formula	case	functional	remark	In 1s BE shift (initial state only) vs. mean In BE of the defect-free film [eV]	initial-state ΔBE(In 1s) vs. the same atom without the defect [eV]
InGaZnO$_4$ in the amorphous phase	In atom (bonded to 6 O; 3.51 Å from the defect) at an O vacancy holding one H (charge -1; as H on metal; the missing O was bonded to 1 In, 1 Ga and 2 Zn; nearest metals Ga at 2.0 Å, In at 2.1 Å, Zn at 2.3 Å, Zn at 2.4 Å and In at 3.6 Å)	r2SCAN meta-GGA	not checked against measurements; a learned potential made the glass; it may ionize in a larger cell; metals trap two of the electrons, and in HSE06 such forms are almost never as stable as charge +1; without the cell's charged background, about 0.2 eV higher per unit of positive charge; with the core hole its sign may differ	-0.05	0.09
amorphous oxide with a metal composition of In:Ga:Zn = 1:3:2	In atom (bonded to 6 O; 2.98 Å from the defect) at an O vacancy holding two H (charge +2; as one H on metal and a hydroxyl; the missing O was bonded to 2 Ga and 1 Zn; nearest metals Ga at 1.9 Å, Ga at 2.0 Å, Zn at 2.9 Å, Ga at 3.3 Å and Ga at 3.3 Å)	r2SCAN meta-GGA	not checked against measurements; a learned potential made the glass; without the cell's charged background, about 0.2 eV higher per unit of positive charge; with the core hole its sign may differ	0.76	0.22
amorphous oxide with a metal composition of In:Ga:Zn = 10:1:1	In atom (bonded to 6 O; 3.69 Å from the defect) at interstitial H (charge -1; as a hydroxyl; nearest metals In at 2.6 Å, Ga at 2.7 Å, In at 2.7 Å, In at 3.1 Å and Zn at 3.2 Å)	r2SCAN meta-GGA	not checked against measurements; a learned potential made the glass; metals trap two of the electrons, and in HSE06 such forms are almost never as stable as charge +1; includes a lasting rearrangement of the glass; without the cell's charged background, about 0.2 eV higher per unit of positive charge; with the core hole its sign may differ	0.08	0.11
amorphous oxide with a metal composition of In:Ga:Zn = 4:1:1	In atom (bonded to 6 O; 2.63 Å from the defect) at interstitial H (charge -1; as a hydroxyl; nearest metals Ga at 2.5 Å, In at 2.6 Å, In at 2.7 Å, Ga at 2.8 Å and In at 3.1 Å)	r2SCAN meta-GGA	not checked against measurements; a learned potential made the glass; metals trap two of the electrons, and in HSE06 such forms are almost never as stable as charge +1; includes a lasting rearrangement of the glass; without the cell's charged background, about 0.2 eV higher per unit of positive charge; with the core hole its sign may differ	-0.43	-0.02